Calculated properties

compound, space group, case, theory, formation energy [eV per atom]
TiPdSr₂O₆, R3̄, -, r²SCAN, -2.54
TaTi₄N₄, I4/m, -, r2SCAN+rVV10, -1.77
Cu₂BaGeS₄, P3₁21, -, r2SCAN+rVV10, -0.98
ThAsS, P4/nmm, -, r²SCAN, -1.76
Cr₄V₃, R3m, spin polarization neglected, r²SCAN, 0.08
Li₂CsBS₃, Pnma, -, r2SCAN+rVV10, -1.25
MnY₂SbO₇, C2/m, -, r²SCAN, -2.81
D019 SnFe₃, -, -, r²SCAN, 0.07
Rh₂Ce₃Ge₇, C2/m, -, r²SCAN, -0.78
Sc₁₀S₁₃F, Pm, spin polarization neglected, r²SCAN, -2.23
RhCeSb, Pnma, -, r²SCAN, -1.09
Mo₃CsCl₇, P3̄1c, -, r2SCAN+U+rVV10, -1.14
HfZr2N4, Pnma, -, r²SCAN, -1.78
TiSc₈N₆, R3̄, -, r2SCAN+rVV10, -1.77
HgCd2Te2Se, Cmc21, -, r2SCAN+rVV10, -0.44
K-phase YSiO2N, C2/c, -, r²SCAN, -2.88